SrSnF6 (Fm-3m): calculated and measured properties

Lattice constant a
- calculated, DFT (r2SCAN): 8.756 Å
- calculated, hybrid DFT (HSE06): 8.768 Å
- lab: 8.594 Å (ordered ReO3 type, cubic, form listed for 953 K and below)